{"compound": "In-doped wurtzite AlN (25% of cations replaced), dopants in full columns along [0001]", "system": "Al36In12N48 supercell, zero stress", "method": "HSE06", "ε_11^S (static, ⊥ c)": 8.61, "static dielectric constant parallel to c at constant strain, ε_∥^S": 9.99}
{"compound": "La-substituted wurtzite GaN (16.7% cation-site substitution)", "system": "(0001) thin film under -3% biaxial strain, one quasirandom Ga40La8N48 supercell", "method": "PBEsol", "remark": "not checked against measurements", "ε_11^S (static, ⊥ c)": 12.99, "static dielectric constant parallel to c at constant strain, ε_∥^S": 14.91}
{"compound": "wurtzite GaN with Zn on 16.7% of the cation sites and Zr on 16.7% of the cation sites", "system": "(0001) film at +2% biaxial strain, one quasi-random Ga32Zn8Zr8N48 cell", "method": "r2SCAN", "remark": "not checked against measurements", "ε_11^S (static, ⊥ c)": 11.98, "static dielectric constant parallel to c at constant strain, ε_∥^S": 16.53}
{"compound": "B-substituted wurtzite Al0.67Sc0.33N (8.33% cation-site substitution)", "system": "(0001) thin film under +1% biaxial strain, one quasirandom Al28Sc16B4N48 supercell", "method": "LDA", "remark": "not checked against measurements", "ε_11^S (static, ⊥ c)": 10.65, "static dielectric constant parallel to c at constant strain, ε_∥^S": 18.65}
{"compound": "wurtzite AlN with Ga on 4.17% of the cation sites and Lu on 4.17% of the cation sites", "system": "stress-free, one quasi-random Al44Ga2Lu2N48 cell", "method": "HSE06", "ε_11^S (static, ⊥ c)": 8.00, "static dielectric constant parallel to c at constant strain, ε_∥^S": 9.51}
{"compound": "wurtzite Al0.75Sc0.25N alloyed with Ca and Zr at 8.33% and 8.33% of the cation sites, respectively", "system": "cell and ions relaxed to zero stress, single Al28Sc12Zr4Ca4N48 SQS cell", "method": "r2SCAN+rVV10", "ε_11^S (static, ⊥ c)": 10.11, "static dielectric constant parallel to c at constant strain, ε_∥^S": 14.58}
{"compound": "Mg-substituted wurtzite BeO (50% cation-site substitution)", "system": "cell and ions relaxed to zero stress, single Be24Mg24O48 SQS cell", "method": "LDA", "remark": "not checked against measurements", "ε_11^S (static, ⊥ c)": 7.59, "static dielectric constant parallel to c at constant strain, ε_∥^S": 9.73, "ion-clamped dielectric constant perpendicular to c": 3.08, "out-of-plane optical dielectric constant (parallel to c)": 3.12}
{"compound": "Sc-substituted wurtzite AlN (16.7% cation-site substitution)", "system": "(0001) thin film under -3% biaxial strain, one quasirandom Al40Sc8N48 supercell", "method": "r2SCAN+rVV10", "remark": "not checked against measurements", "ε_11^S (static, ⊥ c)": 8.31, "static dielectric constant parallel to c at constant strain, ε_∥^S": 9.88}
{"compound": "wurtzite AlN with Be on 4.17% of the cation sites and Si on 4.17% of the cation sites", "system": "stress-free, one quasi-random Al44Be2Si2N48 cell", "method": "r2SCAN+rVV10", "ε_11^S (static, ⊥ c)": 7.94, "static dielectric constant parallel to c at constant strain, ε_∥^S": 9.35}
{"compound": "Sr-substituted wurtzite ZnO (8.33% cation-site substitution)", "system": "cell and ions relaxed to zero stress, single Zn44Sr4O48 SQS cell", "method": "HSE06", "remark": "not checked against measurements", "ε_11^S (static, ⊥ c)": 8.36, "static dielectric constant parallel to c at constant strain, ε_∥^S": 9.43}
{"compound": "Be-substituted wurtzite Al0.67Sc0.33N, 18.8% on cation sites, with 6.25% of N sites vacant to compensate", "system": "cell and ions relaxed to zero stress, single Al23Sc16Be9N45 SQS cell", "method": "HSE06", "ε_11^S (static, ⊥ c)": 9.51, "static dielectric constant parallel to c at constant strain, ε_∥^S": 15.53}
{"compound": "wurtzite GaN alloyed with Be and Sn at 8.33% and 8.33% of the cation sites, respectively", "system": "cell and ions relaxed to zero stress, single Ga40Be4Sn4N48 SQS cell", "method": "LDA", "remark": "not checked against measurements", "ε_11^S (static, ⊥ c)": 10.34, "static dielectric constant parallel to c at constant strain, ε_∥^S": 11.59}
{"compound": "Cr-substituted wurtzite AlN (8.33% cation-site substitution)", "system": "cell and ions relaxed to zero stress, single Al44Cr4N48 SQS cell", "method": "r2SCAN+rVV10", "remark": "the cell is held, and may deform if free", "ε_11^S (static, ⊥ c)": 9.17, "static dielectric constant parallel to c at constant strain, ε_∥^S": 10.17}
{"compound": "Mg-substituted wurtzite AlN, 12.5% on cation sites, with 4.17% of N sites vacant to compensate", "system": "cell and ions relaxed to zero stress, single Al42Mg6N46 SQS cell", "method": "r2SCAN", "ε_11^S (static, ⊥ c)": 8.07, "static dielectric constant parallel to c at constant strain, ε_∥^S": 9.69}
{"compound": "wurtzite AlN alloyed with Mg and Ge at 8.33% and 8.33% of the cation sites, respectively", "system": "cell and ions relaxed to zero stress, single Al40Mg4Ge4N48 SQS cell", "method": "LDA", "ε_11^S (static, ⊥ c)": 8.32, "static dielectric constant parallel to c at constant strain, ε_∥^S": 9.78}
{"compound": "wurtzite ZnO with Be on 25% of the cation sites", "system": "stress-free, one quasi-random Zn36Be12O48 cell", "method": "r2SCAN+rVV10", "remark": "not checked against measurements", "ε_11^S (static, ⊥ c)": 8.55, "static dielectric constant parallel to c at constant strain, ε_∥^S": 9.70}
{"compound": "wurtzite GaN with Zr on 12.5% of the cation sites and compensating vacancies on 4.17% of the cation sites", "system": "stress-free, one quasi-random Ga40Zr6N48 cell", "method": "HSE06", "remark": "not checked against measurements", "ε_11^S (static, ⊥ c)": 10.12, "static dielectric constant parallel to c at constant strain, ε_∥^S": 14.62}
{"compound": "La-substituted wurtzite Al0.67Sc0.33N (16.7% cation-site substitution)", "system": "(0001) thin film under 0% biaxial strain, one quasirandom Al24Sc16La8N48 supercell", "method": "PBEsol", "remark": "not checked against measurements", "ε_11^S (static, ⊥ c)": 14.28, "static dielectric constant parallel to c at constant strain, ε_∥^S": 17.82}
{"compound": "wurtzite GaN alloyed with Mg and Ti at 8.33% and 8.33% of the cation sites, respectively", "system": "cell and ions relaxed to zero stress, single Ga40Mg4Ti4N48 SQS cell", "method": "LDA", "remark": "not checked against measurements", "ε_11^S (static, ⊥ c)": 10.49, "static dielectric constant parallel to c at constant strain, ε_∥^S": 12.24}
{"compound": "Gd-substituted wurtzite Al0.75Sc0.25N (2.08% cation-site substitution)", "system": "cell and ions relaxed to zero stress, single Al35Sc12GdN48 SQS cell", "method": "PBEsol", "ε_11^S (static, ⊥ c)": 9.80, "static dielectric constant parallel to c at constant strain, ε_∥^S": 13.06}
{"compound": "wurtzite GaN with Li on 12.5% of the cation sites and P on 12.5% of the cation sites", "system": "stress-free, one quasi-random Ga36Li6P6N48 cell", "method": "LDA", "remark": "not checked against measurements", "ε_11^S (static, ⊥ c)": 10.89, "static dielectric constant parallel to c at constant strain, ε_∥^S": 13.54}
{"compound": "wurtzite GaN alloyed with Zn and Hf at 25% and 25% of the cation sites, respectively", "system": "cell and ions relaxed to zero stress, single Ga24Zn12Hf12N48 SQS cell", "method": "PBEsol", "remark": "not checked against measurements", "ε_11^S (static, ⊥ c)": 11.89, "static dielectric constant parallel to c at constant strain, ε_∥^S": 16.95}
{"compound": "wurtzite AlN alloyed with Be and Sn at 16.7% and 16.7% of the cation sites, respectively", "system": "cell and ions relaxed to zero stress, single Al32Be8Sn8N48 SQS cell", "method": "r2SCAN+rVV10", "ε_11^S (static, ⊥ c)": 9.42, "static dielectric constant parallel to c at constant strain, ε_∥^S": 11.05}
{"compound": "B-doped wurtzite AlN (16.7% of cations replaced), dopants in full columns along [0001]", "system": "Al40B8N48 supercell, zero stress", "method": "PBEsol", "ε_11^S (static, ⊥ c)": 8.81, "static dielectric constant parallel to c at constant strain, ε_∥^S": 10.30}
{"compound": "wurtzite AlN with Ca on 16.7% of the cation sites and V on 8.33% of the cation sites", "system": "stress-free, one quasi-random Al36Ca8V4N48 cell", "method": "HSE06", "ε_11^S (static, ⊥ c)": 10.07, "static dielectric constant parallel to c at constant strain, ε_∥^S": 11.64}
{"compound": "Y-substituted wurtzite GaN (8.33% cation-site substitution)", "system": "(0001) thin film under 0% biaxial strain, one quasirandom Ga44Y4N48 supercell", "method": "PBEsol", "remark": "not checked against measurements", "ε_11^S (static, ⊥ c)": 10.70, "static dielectric constant parallel to c at constant strain, ε_∥^S": 12.26}
{"compound": "wurtzite AlN with Be on 4.17% of the cation sites and Zr on 4.17% of the cation sites", "system": "stress-free, one quasi-random Al44Be2Zr2N48 cell", "method": "PBEsol", "ε_11^S (static, ⊥ c)": 8.83, "static dielectric constant parallel to c at constant strain, ε_∥^S": 10.75}
{"compound": "wurtzite AlN with B on 8.33% of the cation sites and La on 8.33% of the cation sites", "system": "stress-free, one quasi-random Al40B4La4N48 cell", "method": "LDA", "ε_11^S (static, ⊥ c)": 10.90, "static dielectric constant parallel to c at constant strain, ε_∥^S": 12.00}
{"compound": "wurtzite ZnO with Ga on 4.17% of the cation sites and compensating vacancies on 2.08% of the cation sites", "system": "stress-free, one quasi-random Zn45Ga2O48 cell", "method": "r2SCAN", "remark": "not checked against measurements", "ε_11^S (static, ⊥ c)": 8.81, "static dielectric constant parallel to c at constant strain, ε_∥^S": 10.34}
{"compound": "Sc-substituted wurtzite AlN (50% cation-site substitution)", "system": "(0001) thin film under -2% biaxial strain, one quasirandom Al24Sc24N48 supercell", "method": "r2SCAN+rVV10", "remark": "not checked against measurements", "ε_11^S (static, ⊥ c)": 9.98, "static dielectric constant parallel to c at constant strain, ε_∥^S": 14.43}
{"compound": "wurtzite AlN alloyed with In and Gd at 12.5% and 12.5% of the cation sites, respectively", "system": "cell and ions relaxed to zero stress, single Al36In6Gd6N48 SQS cell", "method": "r2SCAN+rVV10", "ε_11^S (static, ⊥ c)": 9.47, "static dielectric constant parallel to c at constant strain, ε_∥^S": 11.46}
{"compound": "wurtzite AlN alloyed with Ca and Zr at 16.7% and 16.7% of the cation sites, respectively", "system": "(0001) thin film under +1% biaxial strain, one quasirandom Al32Ca8Zr8N48 supercell", "method": "PBEsol", "remark": "not checked against measurements", "ε_11^S (static, ⊥ c)": 10.97, "static dielectric constant parallel to c at constant strain, ε_∥^S": 14.61}